{"formula": "one strontium atom on an unsupported, defect-free monolayer of InSe", "case": "TS for passing through the sheet", "xc": "r²SCAN+rVV10", "distance from the sheet's mid-plane [Å]": 0.18, "Bader charge of Sr [e]": 1.39, "Hirshfeld moment of Sr [μB]": 0.00, "net spin moment [μB]": 0, "shortest Sr-In distance [Å]": 3.07, "shortest Sr-Se distance [Å]": 3.12}
{"formula": "isolated Co atom on a suspended pristine 1H-MoSe2 monolayer", "case": "relaxed adsorption geometry", "xc": "r²SCAN+rVV10", "remark": "this method missed its lab check", "distance from the sheet's mid-plane [Å]": 2.58}
{"formula": "one Zn atom on free-standing monolayer 1H-WSe2 with two Se vacancies, one in each face and as close as they can be", "case": "at the transition state for passing through", "xc": "r²SCAN+rVV10", "distance from the sheet's mid-plane [Å]": 1.11, "Bader charge of Zn [e]": 0.10, "Hirshfeld moment of Zn [μB]": 0.00, "net spin moment [μB]": 0, "shortest Zn-W distance [Å]": 2.52, "deformation energy of the sheet [eV]": 3.86}
{"formula": "one Pt atom on free-standing graphene with a single C vacancy, at 4% biaxial tension", "case": "at the transition state for passing through", "xc": "r²SCAN+rVV10", "distance from the sheet's mid-plane [Å]": 0.00, "Bader charge of Pt [e]": 0.34, "Hirshfeld moment of Pt [μB]": 0.00, "net spin moment [μB]": 0, "shortest Pt-C distance [Å]": 1.83, "deformation energy of the sheet [eV]": 0.74}
{"formula": "one tin atom on an unsupported, defect-free monolayer of 1T-ZrS2", "case": "relaxed adsorption geometry", "xc": "r²SCAN+rVV10", "remark": "this method missed its lab check", "distance from the sheet's mid-plane [Å]": 3.25}
{"formula": "Bi adatom on free-standing 1L 1H-MoSe2 with one V_Mo point defect", "case": "TS for passing through the sheet", "xc": "r²SCAN+rVV10", "distance from the sheet's mid-plane [Å]": 1.83, "Bader charge of Bi [e]": 0.74, "Hirshfeld moment of Bi [μB]": 0.62, "net spin moment [μB]": 1, "shortest Bi-Se distance [Å]": 2.62, "deformation energy of the sheet [eV]": 1.88}
{"formula": "one Sn adatom on free-standing monolayer h-BN with a four-atom hole (one N and its three neighbours) whose 6 rim atoms are replaced by O", "case": "TS for passing through the sheet", "xc": "r²SCAN+rVV10", "distance from the sheet's mid-plane [Å]": 0.77, "Bader charge of Sn [e]": 0.15, "Hirshfeld moment of Sn [μB]": 0.09, "net spin moment [μB]": 0, "shortest Sn-O distance [Å]": 2.66, "shortest Sn-B distance [Å]": 2.95}
{"formula": "one Mn atom on free-standing monolayer 1T-PtSe2 with two Se vacancies, one in each face and as close as they can be", "case": "at the transition state for passing through", "xc": "r²SCAN+rVV10", "distance from the sheet's mid-plane [Å]": 0.23, "Bader charge of Mn [e]": 1.11, "Hirshfeld moment of Mn [μB]": 3.95, "net spin moment [μB]": 3, "shortest Mn-Se distance [Å]": 2.39, "shortest Mn-Pt distance [Å]": 2.48}
{"formula": "one Ir atom on free-standing graphene with a four-atom hole (one C and its three neighbours) whose 6 rim atoms each carry one H", "case": "at the transition state for passing through", "xc": "r²SCAN+rVV10", "distance from the sheet's mid-plane [Å]": 0.18, "Bader charge of Ir [e]": 0.29, "shortest Ir-H distance [Å]": 1.63, "shortest Ir-C distance [Å]": 1.99, "deformation energy of the sheet [eV]": 4.53}
{"formula": "Al adatom on free-standing graphene with a divacancy", "case": "relaxed adsorption geometry", "xc": "r²SCAN+rVV10", "remark": "this method missed its lab check", "distance from the sheet's mid-plane [Å]": 2.07}
{"formula": "single Sb adatom on freestanding single-layer h-BN with an B-centred tetravacancy (central B and its three neighbours removed)", "case": "TS for passing through the sheet", "xc": "r²SCAN+rVV10", "distance from the sheet's mid-plane [Å]": 0.06, "Bader charge of Sb [e]": -0.11, "Hirshfeld moment of Sb [μB]": 0.07, "net spin moment [μB]": 1, "shortest Sb-B distance [Å]": 2.17, "deformation energy of the sheet [eV]": 5.67}
{"formula": "one chromium atom on an unsupported, defect-free monolayer of 1T-TiS2", "case": "relaxed adsorption geometry", "xc": "r²SCAN+rVV10", "remark": "this method missed its lab check", "distance from the sheet's mid-plane [Å]": 2.32}
{"formula": "single Ti atom on freestanding 1T-TiS2 monolayer with two S vacancies at nearest sites on opposite faces", "case": "TS for passing through the sheet", "xc": "r²SCAN+rVV10", "distance from the sheet's mid-plane [Å]": 1.30, "Bader charge of Ti [e]": 1.44, "Hirshfeld moment of Ti [μB]": 0.81, "net spin moment [μB]": 4, "shortest Ti-S distance [Å]": 2.33, "shortest Ti-Ti distance [Å]": 2.62}
{"formula": "one Co atom on a free-standing trigonal-prismatic (1H) NbS2 monolayer lacking one S atom in the upper face and the S atom directly beneath it", "case": "relaxed adsorption geometry", "xc": "rev-vdW-DF2", "remark": "the same calculation in r2SCAN+rVV10 missed its lab check", "distance from the sheet's mid-plane [Å]": 1.05}
{"formula": "single Ca atom on freestanding 1H-MoS2 monolayer with two adjacent S column vacancies (four S atoms missing)", "case": "TS for passing through the sheet", "xc": "r²SCAN+rVV10", "distance from the sheet's mid-plane [Å]": 0.00, "Bader charge of Ca [e]": 1.20, "Hirshfeld moment of Ca [μB]": 0.13, "net spin moment [μB]": 2, "shortest Ca-Mo distance [Å]": 2.37, "shortest Ca-S distance [Å]": 2.81}
{"formula": "one Ti atom on free-standing graphene with a divacancy whose 4 rim atoms are replaced by N and O in turn", "case": "where it lands", "xc": "r²SCAN+rVV10", "remark": "this method missed its lab check", "distance from the sheet's mid-plane [Å]": 0.81}
{"formula": "isolated Ir atom on a suspended pristine 1H-MoSe2 monolayer", "case": "relaxed adsorption geometry", "xc": "r²SCAN+rVV10", "remark": "this method missed its lab check", "distance from the sheet's mid-plane [Å]": 2.71}
{"formula": "one K atom on free-standing graphene with a 21.8° tilt boundary of pentagons and heptagons", "case": "where it lands", "xc": "r²SCAN+rVV10", "remark": "this method missed its lab check", "distance from the sheet's mid-plane [Å]": 2.48}
{"formula": "Sc adatom on free-standing graphene with a divacancy", "case": "relaxed adsorption geometry", "xc": "r²SCAN+rVV10", "remark": "this method missed its lab check", "distance from the sheet's mid-plane [Å]": 1.14}
{"formula": "one Co atom on free-standing pristine monolayer 1T-SnS2", "case": "at the transition state for passing through", "xc": "r²SCAN+rVV10", "distance from the sheet's mid-plane [Å]": 0.61, "Bader charge of Co [e]": 0.17, "Hirshfeld moment of Co [μB]": 1.09, "net spin moment [μB]": 1, "shortest Co-S distance [Å]": 1.96, "shortest Co-Sn distance [Å]": 2.40}
{"formula": "one molybdenum atom on an unsupported, defect-free monolayer of 1T-PtSe2", "case": "TS for passing through the sheet", "xc": "r²SCAN+rVV10", "distance from the sheet's mid-plane [Å]": 2.78, "Bader charge of Mo [e]": 0.76, "shortest Mo-Se distance [Å]": 2.48, "shortest Mo-Pt distance [Å]": 2.86, "deformation energy of the sheet [eV]": 0.54}
{"formula": "one Zr atom on free-standing pristine monolayer 1H-MoTe2", "case": "at the transition state for passing through", "xc": "r²SCAN+rVV10", "remark": "the top is a crossing of two electronic states", "distance from the sheet's mid-plane [Å]": 2.60, "Bader charge of Zr [e]": 1.24, "Hirshfeld moment of Zr [μB]": 0.40, "net spin moment [μB]": 2, "shortest Zr-Te distance [Å]": 2.64, "shortest Zr-Mo distance [Å]": 2.75}
{"formula": "single Ga atom on unsupported graphene with a six-carbon pore, one hexagon in size, whose 6 pore-edge atoms are substituted by O", "case": "relaxed adsorption geometry", "xc": "r²SCAN+rVV10", "remark": "this method missed its lab check", "distance from the sheet's mid-plane [Å]": 0.00}
{"formula": "one cesium atom on an unsupported, defect-free monolayer of 1T-TiS2", "case": "relaxed adsorption geometry", "xc": "r²SCAN+rVV10", "remark": "this method missed its lab check", "distance from the sheet's mid-plane [Å]": 4.12}
{"formula": "free-standing h-BN monolayer with one B vacancy, the 3 atoms bordering it swapped for O, plus one Na adatom", "case": "relaxed adsorption geometry", "xc": "r²SCAN+rVV10", "remark": "this method missed its lab check", "distance from the sheet's mid-plane [Å]": 1.96}
{"formula": "one Ta atom on free-standing pristine hexagonal bilayer SiO2", "case": "at its deepest site", "xc": "r²SCAN+rVV10", "distance from the sheet's mid-plane [Å]": 2.55, "Bader charge of Ta [e]": 1.46, "Hirshfeld moment of Ta [μB]": 2.04, "net spin moment [μB]": 3, "shortest Ta-O distance [Å]": 1.95, "shortest Ta-Si distance [Å]": 2.61}
{"formula": "isolated Co atom on a suspended pristine 1H-MoTe2 monolayer", "case": "TS for passing through the sheet", "xc": "r²SCAN+rVV10", "distance from the sheet's mid-plane [Å]": 1.51, "Bader charge of Co [e]": 0.03, "Hirshfeld moment of Co [μB]": 0.95, "net spin moment [μB]": 1, "shortest Co-Mo distance [Å]": 2.15, "shortest Co-Te distance [Å]": 2.35}
{"formula": "one Cl atom on free-standing graphene with a six-atom hole (one ring) whose 6 rim atoms each carry one H", "case": "where it lands", "xc": "r²SCAN+rVV10", "distance from the sheet's mid-plane [Å]": 1.77, "Bader charge of Cl [e]": -0.72, "magnetic moment in the PAW sphere of Cl [μB]": 0.00, "shortest distance from the guest Cl to the sheet's H [Å]": 2.47, "largest displacement of an atom of the sheet [Å]": 0.10, "net spin moment [μB]": 0.00}
{"formula": "one Ag adatom on free-standing monolayer h-BN with a four-atom hole (one N and its three neighbours) whose 6 rim atoms are replaced by O", "case": "relaxed adsorption geometry", "xc": "r²SCAN+rVV10", "remark": "this method missed its lab check", "distance from the sheet's mid-plane [Å]": 1.64}
{"formula": "single Ru atom on unsupported graphene with a six-carbon hole (one ring) functionalized with F, one per rim atom on all 6 rim atoms", "case": "TS for passing through the sheet", "xc": "r²SCAN+rVV10", "remark": "the highest hop lies on one face, not in the crossing", "distance from the sheet's mid-plane [Å]": 1.81, "Bader charge of Ru [e]": 0.73, "Hirshfeld moment of Ru [μB]": 2.15, "net spin moment [μB]": 2, "shortest Ru-C distance [Å]": 1.99, "shortest Ru-F distance [Å]": 2.10}
{"formula": "single Zr adatom on freestanding single-layer h-BN with an N-centred tetravacancy (central N and its three neighbours removed)", "case": "relaxed adsorption geometry", "xc": "r²SCAN+rVV10", "remark": "this method missed its lab check", "distance from the sheet's mid-plane [Å]": 0.01}
{"formula": "one yttrium atom on an unsupported, defect-free monolayer of 1T-PtS2", "case": "TS for passing through the sheet", "xc": "r²SCAN+rVV10", "distance from the sheet's mid-plane [Å]": 1.29, "Bader charge of Y [e]": 1.94, "Hirshfeld moment of Y [μB]": 0.02, "net spin moment [μB]": 1, "shortest Y-S distance [Å]": 2.64, "shortest Y-Pt distance [Å]": 2.65}